Q: What does rVV10 give for zinc-blende SiGe (space group F-43m) (remark: doubtful: it includes the strain energy of another functional's geometry)?
A: The ΔEf is 0.03 eV atom⁻¹.

Task: estimate the HSE06@PBE result for RbLiSO4 (space group P63).
Answer: calculated band-gap energy 7.07 eV